We ran r²SCAN on As2 Ca2 N1 Ru2 [No. 12] and found that its Ru–N nearest-neighbor distance is 1.87 Å, its Ru–As nearest-neighbor distance is 2.44 Å and its Ca–N nearest-neighbor distance is 2.61 Å.
We ran r²SCAN on iron triantimonide skutterudite and found that its Fe–Sb nearest-neighbor distance is 2.58 Å.
We ran r2SCAN+rVV10 on ordered Hg0.5Cd0.5Se [No. 115] and found that its Cd–Se nearest-neighbor distance is 2.64 Å and its Hg–Se nearest-neighbor distance is 2.66 Å.
We ran r2SCAN+rVV10 on Ga1 Mn1 P1 Sr1 [No. 129] and found that its Mn–P nearest-neighbor distance is 2.42 Å, its nearest-neighbour Ga–Ga distance is 2.76 Å and its Sr–P nearest-neighbor distance is 3.16 Å.
We ran r²SCAN on Bi3 Co1 Zr5 [No. 193] and found that its Zr–Co nearest-neighbor distance is 2.60 Å, its nearest-neighbour Zr–Zr distance is 2.94 Å and its Zr–Bi nearest-neighbor distance is 3.02 Å.
We ran r²SCAN on Cr1 Mn3 Te4 [No. 164] and found that its Cr–Te nearest-neighbor distance is 2.85 Å and its Mn–Te nearest-neighbor distance is 2.90 Å.
We ran r²SCAN on Au1 Nb1 Ti1 [No. 11] and found that its nearest-neighbour Nb–Nb distance is 2.69 Å and its Ti–Au nearest-neighbor distance is 2.78 Å.
We ran r²SCAN on Ni2 P1 Sr1 [No. 166] and found that its Ni–P nearest-neighbor distance is 2.30 Å and its Sr–Ni nearest-neighbor distance is 2.99 Å.
When Al1 Cs2 Li1 Sb2 [No. 72] is calculated with r2SCAN+rVV10, the Al–Sb nearest-neighbor distance is 2.74 Å, the Li–Sb nearest-neighbor distance is 2.96 Å and the Cs–Sb nearest-neighbor distance is 3.76 Å.
When RbMnInCl4 [P21/m] is calculated with r2SCAN+U+rVV10, the Mn–Cl nearest-neighbor distance is 2.33 Å, the In–Cl nearest-neighbor distance is 2.93 Å and the Rb–Cl nearest-neighbor distance is 3.21 Å.
We ran r2SCAN+rVV10 on Au1 Ba2 Li1 Sb2 [No. 187] and found that its Au–Sb nearest-neighbor distance is 2.78 Å, its Li–Sb nearest-neighbor distance is 2.78 Å and its Ba–Au nearest-neighbor distance is 3.61 Å.
When Cs2HgCl4 [Pnma] is calculated with r2SCAN+rVV10, the Hg–Cl nearest-neighbor distance is 2.46 Å and the Cs–Cl nearest-neighbor distance is 3.43 Å.
We ran r²SCAN on Ti5FeCo4 [P4/mmm] and found that its Ti–Co nearest-neighbor distance is 2.57 Å and its Ti–Fe nearest-neighbor distance is 2.57 Å.
When Ir3 Ni1 Si4 Y2 [No. 115] is calculated with r²SCAN, the Ir–Si nearest-neighbor distance is 2.37 Å, the Ni–Si nearest-neighbor distance is 2.40 Å and the Y–Ir nearest-neighbor distance is 3.10 Å.
When C12H11N5O [P21] is calculated with r2SCAN+rVV10, the H–N nearest-neighbor distance is 1.01 Å, the C–H nearest-neighbor distance is 1.08 Å, the C–N nearest-neighbor distance is 1.16 Å, the O–N nearest-neighbor distance is 1.38 Å and the nearest-neighbour C–C distance is 1.39 Å.
We ran r²SCAN on Au3 La1 [No. 59] and found that its nearest-neighbour Au–Au distance is 2.86 Å and its La–Au nearest-neighbor distance is 3.12 Å.
We ran r2SCAN+U+rVV10 on Br6 Cs1 Cu2 Li2 [No. 12] and found that its Cu–Br nearest-neighbor distance is 2.40 Å, its Li–Br nearest-neighbor distance is 2.54 Å and its Cs–Br nearest-neighbor distance is 3.57 Å.
We ran r2SCAN+rVV10 on Ag3 Cs1 Rb2 Sb2 [No. 166] and found that its Ag–Sb nearest-neighbor distance is 2.70 Å, its Rb–Sb nearest-neighbor distance is 3.68 Å and its Cs–Sb nearest-neighbor distance is 4.11 Å.
When Ag1 Cl4 Pb1 Rb1 [No. 11] is calculated with r2SCAN+rVV10, the Ag–Cl nearest-neighbor distance is 2.42 Å, the Pb–Cl nearest-neighbor distance is 2.83 Å and the Rb–Cl nearest-neighbor distance is 3.18 Å.
We ran r²SCAN on Np1 Pb2 S5 Zn1 [No. 36] and found that its Zn–S nearest-neighbor distance is 2.27 Å, its Np–S nearest-neighbor distance is 2.69 Å and its Pb–S nearest-neighbor distance is 2.88 Å.
When Br3 Cs1 Zn1 [No. 12] is calculated with r2SCAN+rVV10, the Zn–Br nearest-neighbor distance is 2.36 Å and the Cs–Br nearest-neighbor distance is 3.63 Å.
We ran r²SCAN on Nb1 P1 Ta2 [No. 63] and found that its Ta–P nearest-neighbor distance is 2.51 Å and its Nb–P nearest-neighbor distance is 2.65 Å.
We ran r²SCAN on V6CrMn2 [C2/m] and found that its V–Mn nearest-neighbor distance is 2.53 Å, its V–Cr nearest-neighbor distance is 2.54 Å and its nearest-neighbour V–V distance is 2.54 Å.
When Mo1 Rh9 V2 [No. 160] is calculated with r²SCAN, the V–Rh nearest-neighbor distance is 2.59 Å, the Mo–Rh nearest-neighbor distance is 2.64 Å and the nearest-neighbour Rh–Rh distance is 2.65 Å.